Simulation summary

Within MACE-MPA-0 (machine-learned potential), RuB₄ [Pnnm] (pressure: 6 GPa) is found to have a volume per atom of 8 Å^3/atom.
Within WC, TaOsAgZn [P4mm] (pressure: 8 GPa) is found to have an electronic density of states near the Fermi level (within about 0.2 eV) of 0.513 states/eV per atom and a ⟨v_F⟩ of 3.949 10⁵ m/s.